According to r²SCAN+rVV10, the reaction N-H* + SiH2I2 → N-SiH2I* + HI (first ligand exchange) on β-phase Si₃N₄(0001) with surface group densities of 6.0 nm⁻² (NH₂) and 6.0 nm⁻² (NH) (surface supercell of 1.50 nm²) has a zero-point correction to the activation barrier (from the adsorbed state) of 0.01 eV, a zero-point correction to the transition-state energy (relative to the separated reactants) of 0.08 eV, a zero-point correction to the adsorption energy before reaction of 0.07 eV and a zero-point correction to the reaction energy (from the separated reactants to the separated products) of -0.14 eV. At the rev-vdW-DF2 level, CH3CH2CH2CH3 adsorbed on Pt(111) shows a zero-point energy change on adsorption of -0.05 eV, a net Bader charge on the adsorbate of 0.05 e, a work function change on adsorption (one adsorbate per 1.29 nm²) of -0.46 eV and a highest harmonic wavenumber of the adsorbate of 3006 cm-1. According to ωB97M-V//ωB97X-D3(BJ), the gas-phase dissociative ionization e⁻ + VS2 → VS⁺ + S + 2 e⁻ (remark: not checked against measurements; unsure, as CCSD(T) disagrees; spin-contaminated) has a thermochemical threshold energy at 0 K of 11.36 eV. At the r²SCAN+rVV10 level, (benzene)(1,3-cyclohexadiene)ruthenium adsorbed on dried amorphous SiO2, with strained, exposed Si and 1.4 free OH per nm² (associative (non-dissociative) adsorption at 0.69 nm⁻²) (remark: this method missed its lab check; one small patch, and a learned potential made the glass; the surface is metastable, as it has a lower form) shows an adsorption energy (negative if bound) of -1.09 eV. According to ωB97X-V, an intermediate of the gas-phase ligand exchange WOCl4 + AlH(CH3)2 → WH(O)Cl3 + Al(CH3)2Cl (singlet, with both the old and the new bonds) has a W-Cl distance (bond that the reaction breaks) of 2.58 Å, a W-Cl Mayer bond order (bond that the reaction breaks) of 0.48, a Al-H distance (bond that the reaction breaks) of 1.84 Å, a Al-H Mayer bond order (bond that the reaction breaks) of 0.27, a W-H distance (bond that the reaction forms) of 1.78 Å and a W-H Mayer bond order (bond that the reaction forms) of 0.63. At the r²SCAN+rVV10 level, a Zr atom (bonded to 4 Cl, and to O and Ir of the surface) of intact adsorbed ZrCl4 on (2×2)-O_fcc/Ir(111) at θ_O = 0.25 (0.98 nm⁻² coverage) shows a shortest bond length Zr-Cl of 2.33 Å, a longest bond length Zr-Cl of 2.57 Å, a bond length Zr-O (to the surface) of 2.16 Å, a bond length Zr-Ir (to the surface) of 2.80 Å and a height above the adsorbate-free surface's top heavy atom of 1.6 Å. According to PBEsol, Ca at an interstitial site in c-In₂O₃ (at the lowest point of the migration energy curve) (remark: not checked against measurements) has a relaxation volume (charge +2, Fermi level at the valence band top) of 16.3 Å³ and a relaxation volume (charge +2, Fermi level at the conduction band bottom) of 26.9 Å³. At the a collision-limit estimate on PBE0-D3(BJ) with Lindemann falloff level, the gas-phase reaction Ni(dmap)2 → Ni(CH3NCH2CH(CH3)O)(dmap) + CH3 (dmap: 1-dimethylamino-2-propoxide) (remark: not checked against measurements; a ground state's spin is unsure) shows a log10 of an upper bound on the rate constant in s⁻¹ (300 °C, in 100 Pa of N2) of -5.9. According to PBEsol on r²SCAN+rVV10 geometries, a free-standing (211) film of 5 cation layers cut from antipolar orthorhombic (Pbca) ZrO2 (indexed on a 10.1 × 5.3 × 5.1 Å cell, in-plane lattice relaxed, with areas as cut, bare) (remark: not checked against measurements) has a surface energy (mean of both faces) of 1.1 J/m2, an energy relative to the bulk monoclinic (P21/c) phase of 362.7 meV per cation, an energy of the crystal that it was cut from relative to the bulk monoclinic (P21/c) phase of 41.0 meV per cation and a magnitude of the difference between its faces' vacuum levels of 0.00 eV. At the rev-vdW-DF2 level, a 4-layer stack of WSe2 in AbA CaC AbA BcB stacking (sites lettered from the bottom, anions in capitals) (remark: not checked against measurements) shows a lattice constant (fixed at the lone layer's) of 3.299 Å, an interlayer binding energy (per interface) of 22.44 meV/Å², an electrostatic potential step (vacuum above minus below) of -53.5 mV and an out-of-plane 2D polarization (positive upward) of -0.474 pC/m. According to LAK + Landauer transport, the O impurity in the Σ19 (116)[1-10] symmetric tilt boundary of bcc molybdenum (interstitial site, solute coverage 3.27 atoms/nm²) (remark: the same calculation in r2SCAN missed its lab check on pure metals' clean boundaries; may not be converged) has a specific resistance added to the clean boundary's of 0.169 fΩ m², a specific resistance of 1.07 fΩ m², a mean electron reflection probability of 56.0 % and a Landauer conductance per area of 0.5258 ×10¹⁵ S/m². According to r2SCAN, a regular O atom near the interface of amorphous Al2O3 on amorphous InGaZn4O7 (5.1 Å into the amorphous Al2O3 from interface 2, total charge +1, reaction: O-H → H on another O, sought towards the channel's middle) (remark: one path at one site in one model; the products have a lower arrangement; only H's modes are counted; not checked against measurements) has a zero-point correction to the forward barrier (with hydrogen) of -0.112 eV, a zero-point correction to the forward barrier (with deuterium) of -0.079 eV, a zero-point correction to the reverse barrier (with hydrogen) of -0.125 eV, a zero-point correction to the reverse barrier (with deuterium) of -0.088 eV, a zero-point correction to the reaction energy (with hydrogen) of 0.012 eV and a zero-point correction to the reaction energy (with deuterium) of 0.009 eV. According to LAK on r²SCAN geometries, an O atom (bonded to 1 In and 3 Zn; 2.71 Å from the defect) at an O vacancy holding one H (charge -1; as H on metal; the missing O was bonded to 1 In, 1 Ga and 2 Zn; nearest metals Zn at 2.0 Å, Ga at 2.0 Å, In at 2.1 Å, Zn at 2.3 Å and Zn at 3.4 Å) in a-In–Ga–Zn–O with cation ratio In:Ga:Zn = 1:1:2 (remark: such values missed their lab check; a learned potential made the glass; it may ionize in a larger cell; metals trap two of the electrons, and in HSE06 such forms are almost never as stable as charge +1) has a quadrupole coupling C_Q of ¹⁷O of 4.98 MHz. At the r2SCAN level, decohesion at a (111) layer of chromium atoms substituting for copper in Cu (space group Fm-3m) (Cr at the cleaved surface after relaxation, Cr areal density 4.52 nm⁻², i.e. 1 per 4 in-plane primitive cells, uncharged cell, interlayer spacing 2.06 Å at the cut) shows a work function (of the face with Cr) of 4.6 eV. At the LAK on r²SCAN geometries level, a Zn atom (bonded to 4 O; 3.80 Å from the defect) at an O vacancy holding one H (charge -1; as H on metal; the missing O was bonded to 1 Ga and 3 Zn; nearest metals Ga at 1.7 Å, Zn at 2.0 Å, Zn at 2.5 Å, Zn at 2.6 Å and Zn at 3.3 Å) in a-In–Ga–Zn–O with cation ratio In:Ga:Zn = 1:1:4 (remark: such values missed their lab check; a learned potential made the glass; it may ionize in a larger cell; metals trap two of the electrons, and in HSE06 such forms are almost never as stable as charge +1; includes a lasting rearrangement of the glass) shows a quadrupole coupling C_Q of ⁶⁷Zn of 18.4 MHz. At the PBE0-D3(BJ)//ωB97X-D3(BJ) level, the gas-phase dissociation AsCl2(OEt) → AsCl(OEt) + Cl (remark: not checked against measurements) shows a bond dissociation energy at 0 K of 3.40 eV. According to PBEsol ΔSCF on r²SCAN+rVV10 geometries, an O atom (in CH3O3S; bonded to S; accepting an H bond from O; one of 2 alike) of the adsorbed product of the step OH* + MeSO3H → O3SMe* + H2O on hydroxyl-terminated MgO(111) with 13.1 bridging OH groups per square nanometer (1.09 nm⁻² coverage) (remark: its lab check passed, but had no case like this; the product may have lower forms) has a core-level O 1s binding energy (from the vacuum level of the adsorbate-free surface, calibrated to one measured line) of 535.22 eV and a core-level O 1s binding-energy shift (relative to the substrate's own line) of 2.86 eV. At the r²SCAN+rVV10 level, trimethylaluminium adsorbed on a full inhibitor layer of aniline (bound by aniline → C6H6N* + ½ H2; 2.0 per nm²) on bare W(110) slab (supercell area of 1.48 nm²) (remark: not checked against measurements) shows a molecular adsorption energy (negative if bound) of -1.50 eV. At the PBE0-D3(BJ)//ωB97X-D3(BJ) level, the gas-phase ligand exchange Pt(MeCp)(CH3)3 + AlH(CH3)2 → PtH(MeCp)(CH3)2 + Al(CH3)3 (remark: not checked against measurements) shows a transition-state enthalpy at 298 K (relative to the separated reactants, singlet path, step 1 of 2) of 23.6 kJ/mol. At the a collision-limit estimate on ωB97M-V//PBE0-D3(BJ) level, the gas-phase reaction GaCl(NMe2)2 → GaCl(NMe2) + NMe2 (remark: not checked against measurements) shows a log10 of an upper bound on the high-pressure rate constant in s⁻¹ (200 °C) of -13.6, a log10 of an upper bound on the high-pressure rate constant in s⁻¹ (300 °C) of -7.8 and a log10 of an upper bound on the high-pressure rate constant in s⁻¹ (400 °C) of -3.7. At the DD-PBE0 on HSE06 geometries level, interstitial O in HfO₂ (space group Pca2₁) (charge +1, spin 1/2, about C1 symmetry, nucleus: O with 3 Hf at 2.06 to 2.15 Å, 2.55 Å from the atom with the most spin) (remark: this charge is never the stable one; the electron may be partly the host's own) shows an isotropic ¹⁷O hyperfine coupling a of -8.17 MHz, an axial ¹⁷O hyperfine coupling b (A∥ = a + 2b) of -6.54 MHz, a quadrupole coupling eQVzz/h of ¹⁷O of 2.45 MHz and a net spin on the atom (in its Voronoi cell) of 0.037 electrons. According to B3LYP-D4/C-PCM with 12 explicit outer waters, the aqueous [CeF₂(OH)(H₂O)₃] complex (octahedral coordination, spin doublet) has a mean bond length from Ce to F of 2.258 Å, a mean bond length from Ce to hydroxide of 2.358 Å, a mean bond length from Ce to water of 2.631 Å, a number of hydrogen bonds donated to the outer waters of 6 and a number of hydrogen bonds accepted from the outer waters of 6. At the ωB97M-V/SMD//B3LYP-D4 level, the aqueous Si(OSiH₃)(OH)₂-OH + F⁻ reaction (Si–O cleavage, SiO₂ cluster model) (extra explicit waters: 3, etchant: 1 M, mechanism: associative) (remark: this method missed its lab check; the change with temperature is unreliable) shows a Gibbs energy barrier at 80 °C (largest rise from the reactants or any minimum reached first) of 91.6 kJ/mol and a log10 of the Eyring rate per bond in s⁻¹ (80 °C, 1 mol/L of etchant) of -0.7. According to harmonic transition-state theory on r²SCAN+rVV10//rev-vdW-DF2, cyclo[CCH(O)CHCHCHCH₂](ads) + O(ads) → cyclo[CCH(O)CHCHCHCH](ads) + OH(ads) on Rh(211) (remark: the same calculation in rev-vdW-DF2 missed its lab check on barriers; the slab's lower magnetic state isn't used) has a log10 of the forward rate constant in s⁻¹ (200 °C, per site at unit coverages) of -0.9, a log10 of the forward rate constant in s⁻¹ (300 °C, per site at unit coverages) of 1.5, a log10 of the forward rate constant in s⁻¹ (400 °C, per site at unit coverages) of 3.2 and a log10 of the backward rate constant in s⁻¹ (300 °C, per site at unit coverages) of -3.2.